DFT results

r²SCAN predicts that SrRh3Sb2 (C2/m) has a states at Fermi level with spin-orbit coupling of 0.50 per eV per atom. r²SCAN predicts that CrTiW₆ (P4/mmm) has a states at Fermi level with spin-orbit coupling of 0.36 per eV per atom and a cohesive energy with spin-orbit coupling of 6.69 eV/atom. r2SCAN+rVV10 predicts that K₂Te₆UZr₂ (C2/m) has a states at Fermi level with spin-orbit coupling of 0.36 per eV per atom. r²SCAN predicts that Au₅BaSi₂ (Immm) has a states at Fermi level with spin-orbit coupling of 0.30 per eV per atom. r²SCAN predicts that Sc2Pt5Zn (Pbam) has a states at Fermi level with spin-orbit coupling of 0.08 per eV per atom and a cohesive energy with spin-orbit coupling of 5.50 eV/atom. r²SCAN predicts that Ir₂Mg₃Y₃Zn (P6̄2m) has a states at Fermi level with spin-orbit coupling of 0.55 per eV per atom and a cohesive energy with spin-orbit coupling of 4.06 eV/atom. r²SCAN gives Ag₂PdSn (F4̄3m) a states at Fermi level with spin-orbit coupling of 0.32 per eV per atom. r²SCAN predicts that Cu₂PtSc₆ (Immm) has a states at Fermi level with spin-orbit coupling of 0.86 per eV per atom and a cohesive energy with spin-orbit coupling of 4.55 eV/atom. r²SCAN gives La6Au2CO (P21/c) a states at Fermi level with spin-orbit coupling of 0.61 per eV per atom. r²SCAN gives Au₂CaPd₆ (P4₂/mnm) a states at Fermi level with spin-orbit coupling of 0.77 per eV per atom. r²SCAN predicts that Au₂CaSn (Fm3̄m) has a states at Fermi level with spin-orbit coupling of 0.36 per eV per atom. r²SCAN gives CdHf (P4/nmm) a states at Fermi level with spin-orbit coupling of 0.51 per eV per atom.